First-principles data

DFT (r2SCAN) predicts that LiAg2NpS4 (space group P2/m, no. 10) has a 4d-projected local density of states at the Fermi level per eV per silver atom of 0.021, a 6d-projected local density of states at the Fermi level per eV per neptunium atom of 0.003, a 5f-projected local density of states at the Fermi level per eV per neptunium atom of 0.19 and a 3p-projected local density of states at the Fermi level per eV per sulfur atom of 0.053.